crystal; space group; system; method; cell volume per atom [Å3/atom]
rhombohedral HfTa₂NbC₄; R3m, No. 160; -; DFT-PBEsol; 11.3
tetragonal K₂MgCrF₆; I4/mmm, No. 139; -; CHGNet 0.3.0 (machine-learned potential); 14.4
tetragonal HfMnNi₂In; P4₂/mnm, No. 136; -; DFT-PBE; 15.7
monoclinic CdHgZn₂S₄; Cm, No. 8; under an applied pressure of 1.5 GPa; MACE-MPA-0 (machine-learned potential); 22.7